First-principles data

We ran r2SCAN meta-GGA on a neutral nickel vacancy defect in hexagonal rubidium nickel trichloride (No. 194) (cell size N$_{atoms}$ = 30) and found that its net spin magnetisation per cell is 7.998 Bohr magnetons and its highest spin moment of any atom is 1.545 Bohr magnetons. We ran r2SCAN meta-GGA on a nitrogen dopant on an oxygen site (site 3 of 3) in orthorhombic ditantalum pentoxide (No. 65) (10% N-doped, under +0.8% (001) epitaxial strain) and found that its net spin magnetisation per cell is 1 Bohr magnetons and its highest spin moment of any atom is 0.571 Bohr magnetons. When a neutral Li vacancy (site 3 of 3) in Li5AgCl6 (C2/m) (24-atom cell) is calculated with RPBE+D3, the net spin magnetisation per cell is 1 Bohr magnetons and the highest spin moment of any atom is 0.215 Bohr magnetons. We ran DFT-LDA on a carbon dopant on a nitrogen site (site 1 of 6) in trigonal In$_{2}$AlN$_{3}$ (No. 156) (doped with 16.7% carbon) (remark: doubtful) and found that its net spin magnetisation per cell is 0.318 Bohr magnetons and its highest spin moment of any atom is 0.271 Bohr magnetons. We ran DFT (PBE) on a silicon dopant on a bismuth site in rhombohedral bismuth iron oxide (sublattice concentration 1/6) and found that its net spin magnetisation per cell is 1.002 Bohr magnetons and its highest spin moment of any atom is 3.799 Bohr magnetons. We ran DFT-LDA on a neutral gallium vacancy defect (site 4 of 5) in triclinic InGa$_{5}$N$_{6}$ (No. 1) (cell size N$_{atoms}$ = 24) (remark: doubtful: the moment doesn't fit the electron count, so bands are partly filled on this k-mesh) and found that its net spin magnetisation per cell is 2.887 Bohr magnetons and its highest spin moment of any atom is 0.736 Bohr magnetons. We ran DFT (PBEsol) on N substituting for O (site 1 of 8) in MgZnO2 (P3m1) (1 in 24) and found that its net spin magnetisation per cell is 1 Bohr magnetons and its highest spin moment of any atom is 0.649 Bohr magnetons. We ran DFT (PBEsol) on a neutral arsenic vacancy defect in wurtzite aluminium arsenide (No. 186) (cell size N$_{atoms}$ = 36) (remark: doubtful) and found that its net spin magnetisation per cell is 0.250 Bohr magnetons and its highest spin moment of any atom is 0.016 Bohr magnetons.